Compound; Method; Remark; Activation enthalpy at 298 K (one step) [kJ/mol]
gas-phase reaction SiH3N(CH3)2 → HN(CH3)2 + SiH2; rev-vdW-DF2//PBE0-D3(BJ); "the same calculation in ωB97M-V missed its lab check on main-group barriers; the saddle lies below the separated products"; 239.9
gas-phase reaction Ta(tBu)F4 → TaHF4 + Me2C=CH2; CCSD(T)//PBE0-D3(BJ); not checked against measurements; 136.8